ωB97M-V//ωB97X-D3(BJ) predicts that the gas-phase dissociation RhCp(C2Me2)(CO)⁺ → RhCp(C2Me2)⁺ + CO (C2Me2: 2-butyne) (remark: not checked against measurements) has a dissociation energy at 0 K of 1.40 eV.
ωB97M-V//ωB97X-D3(BJ) predicts that the gas-phase dissociation GeHMeCl2⁺ → GeMeCl2⁺ + H (remark: not checked against measurements) has a dissociation energy at 0 K of 0.48 eV.
ωB97M-V//ωB97X-D3(BJ) predicts that the gas-phase dissociation BEtCl2⁺ → BEtCl⁺ + Cl (remark: not checked against measurements) has a dissociation energy at 0 K of 1.42 eV.
ωB97M-V//ωB97X-D3(BJ) gives the gas-phase dissociation Hf(MeCp)2Me⁺ → Hf(MeCp)Me⁺ + MeCp (remark: not checked against measurements) a dissociation energy at 0 K of 5.24 eV.
ωB97M-V//ωB97X-D3(BJ) gives the loss of Cl⁻ from the loosely bound CuCl(OH2)⁻ complex to give Cu(OH2) in the gas phase (remark: not checked against measurements) a dissociation energy at 0 K of 1.71 eV.
ωB97M-V//ωB97X-D3(BJ) gives the HfF2⁺ + O dissociation pathway of isolated HfOF2⁺ (remark: not checked against measurements) a dissociation energy at 0 K of 4.32 eV.
ωB97M-V//ωB97X-D3(BJ) gives the gas-phase dissociation ZnCl(OPh)⁻ → ZnCl + OPh⁻ (remark: not checked against measurements) a dissociation energy at 0 K of 1.86 eV.
ωB97M-V//ωB97X-D3(BJ) predicts that F⁻ formation from gas-phase GeF3⁻ by neutral loss of GeF2 (remark: not checked against measurements) has a dissociation energy at 0 K of 3.24 eV.
ωB97M-V//ωB97X-D3(BJ) gives the gas-phase dissociation MgH(NHMe)⁻ → Mg(NHMe) + H⁻ (remark: not checked against measurements) a dissociation energy at 0 K of 2.39 eV.
ωB97M-V//ωB97X-D3(BJ) predicts that loss of neutral SH from V(SH)3⁻ to form V(SH)2⁻ in the gas phase (remark: not checked against measurements) has a dissociation energy at 0 K of 3.73 eV.
ωB97M-V//ωB97X-D3(BJ) gives the dissociation of gas-phase Fe(OH)⁻ into Fe and OH⁻ (remark: not checked against measurements) a dissociation energy at 0 K of 2.83 eV.
ωB97M-V//ωB97X-D3(BJ) gives the gas-phase dissociation GeHMeCl2⁺ → GeHCl2⁺ + CH3 (remark: not checked against measurements) a dissociation energy at 0 K of 0.97 eV.
ωB97M-V//ωB97X-D3(BJ) predicts that the gas-phase dissociation n-C4H10⁺ → nPr + CH3⁺ (parent molecule: butane) (remark: not checked against measurements) has a dissociation energy at 0 K of 3.37 eV.
ωB97M-V//ωB97X-D3(BJ) predicts that the gas-phase dissociation LaH(vinyl)2⁺ (rearranged) → La(vinyl)2⁺ + H (remark: not checked against measurements) has a dissociation energy at 0 K of 2.75 eV.
ωB97M-V//ωB97X-D3(BJ) predicts that the BH2(AsH3) + H⁺ dissociation channel of isolated BH3(AsH3)⁺ (remark: not checked against measurements) has a dissociation energy at 0 K of 8.02 eV.
ωB97M-V//ωB97X-D3(BJ) gives the gas-phase dissociation Se(OH)(OiPr)⁻ → Se(OiPr) + OH⁻ (remark: not checked against measurements) a dissociation energy at 0 K of 1.85 eV.
ωB97M-V//ωB97X-D3(BJ) predicts that loss of neutral C2H4 from Co(C2H4)2⁻ to form Co(C2H4)⁻ in the gas phase (remark: not checked against measurements; a ground state's spin is unsure; spin-contaminated) has a dissociation energy at 0 K of 1.53 eV.
ωB97M-V//ωB97X-D3(BJ) predicts that the gas-phase dissociation SnCl2(NEtMe)⁻ → SnCl2 + NEtMe⁻ (remark: not checked against measurements) has a dissociation energy at 0 K of 3.56 eV.
ωB97M-V//ωB97X-D3(BJ) predicts that the gas-phase dissociation SiH(NMe2)2⁺ → SiH(NMe2)⁺ + NMe2 (remark: not checked against measurements) has a dissociation energy at 0 K of 4.84 eV.
ωB97M-V//ωB97X-D3(BJ) predicts that the gas-phase dissociation Ir(OAc)3⁻ → Ir(OAc)2 + OAc⁻ (remark: not checked against measurements) has a dissociation energy at 0 K of 1.58 eV.
ωB97M-V//ωB97X-D3(BJ) gives the CoCl⁺ + O dissociation pathway of isolated CoOCl⁺ (remark: not checked against measurements; unsure, as CCSD(T) disagrees; the double hybrid and the other functionals disagree; a ground state's spin is unsure) a dissociation energy at 0 K of 1.45 eV.
ωB97M-V//ωB97X-D3(BJ) predicts that the gas-phase dissociation ZnF2⁺ → ZnF⁺ + F (remark: not checked against measurements) has a dissociation energy at 0 K of 0.85 eV.
ωB97M-V//ωB97X-D3(BJ) predicts that the gas-phase dissociation cod⁺ → C8H11 (SMILES [CH]1/C=C\CC/C=C\C1) + H⁺ (parent molecule: 1,5-cyclooctadiene) (remark: not checked against measurements) has a dissociation energy at 0 K of 8.53 eV.
ωB97M-V//ωB97X-D3(BJ) predicts that the gas-phase dissociation Zn(OEt)⁻ → Zn + OEt⁻ (remark: not checked against measurements) has a dissociation energy at 0 K of 1.23 eV.